melt-quenched amorphous Fe₀.₆₂Ni₀.₀₅B₀.₃₃ was studied in r2SCAN meta-GGA (remark: a learned potential made the glass; this method failed its lab check), where its lattice thermal conductivity at 300 K equals 0.85 W m-1 K-1.

melt-quenched amorphous Co₀.₇₃Y₀.₁₉Hf₀.₀₈ was studied in r2SCAN meta-GGA (remark: a learned potential made the glass; this method failed its lab check), where its lattice thermal conductivity at 300 K equals 0.59 W m-1 K-1.

Within r2SCAN meta-GGA, melt-quenched amorphous Fe₀.₇B₀.₀₆P₀.₁₇C₀.₀₇ (remark: a learned potential made the glass; this method failed its lab check) is found to have a lattice thermal conductivity at 300 K of 0.78 W m-1 K-1.

melt-quenched amorphous Fe₀.₇₈Co₀.₁₂P₀.₁ was studied in r2SCAN meta-GGA (remark: a learned potential made the glass; some cells are partly ordered; this method failed its lab check), where its lattice thermal conductivity at 300 K equals 0.95 W m-1 K-1.

Within r2SCAN meta-GGA, melt-quenched amorphous Co₀.₈₃B₀.₁₇ (remark: a learned potential made the glass; some cells are partly ordered; this method failed its lab check) is found to have a lattice thermal conductivity at 300 K of 1 W m-1 K-1.

melt-quenched amorphous Fe–Ta (50 at.% Fe and 50 at.% Ta) was studied in r2SCAN meta-GGA (remark: a learned potential made the glass; this method failed its lab check), where its lattice thermal conductivity at 300 K equals 0.46 W m-1 K-1.

melt-quenched amorphous Fe₀.₃Ni₀.₃Co₀.₂₈Zr₀.₁₂ was studied in r2SCAN meta-GGA (remark: a learned potential made the glass; this method failed its lab check), where its lattice thermal conductivity at 300 K equals 0.85 W m-1 K-1.

Within r2SCAN meta-GGA, melt-quenched amorphous Co₀.₇₃Ta₀.₁₇Cu₀.₁ (remark: a learned potential made the glass; some cells are partly ordered; this method failed its lab check) is found to have a lattice thermal conductivity at 300 K of 0.70 W m-1 K-1.